Ni3CdO7 (R-3)
functional: GAM
formation energy per atom: -0.36 eV per atom

intermetallic PtPd6Cu (No. 123)
functional: DFT (PBEsol)
electronic density of states near the Fermi level (within about 0.4 eV): 1.455 states/eV per atom